HSE06 ΔSCF on r2SCAN+rVV10 geometries run on low-cristobalite SiO₂ (101) facet terminated by single silanols at 4.9/nm², C atom (in C2H6GaO; bonded to 2 H, C and Ga) of the adsorbed product of the step O-GaEt2* + H2O → O-GaEt(OH)* + C2H6 (earlier: GaEt3 binds at O-H and loses Et as C2H6), coverage 0.61 per nm² (remark: its lab check passed, but had no case like this; the product may have lower forms) finished: C 1s core-electron binding energy (CEBE) from the adsorbate-free substrate's vacuum level on a scale anchored to one measured line = 290.02 eV